First-principles data

La<sub>2</sub>BiSbO<sub>8</sub> (#5)
functional: HSE06 hybrid DFT
median energy of the optical transitions: 9.991 eV
energy of mixing from LaBiO4 and LaSbO4 in the C2/c structure: 6.317 meV/atom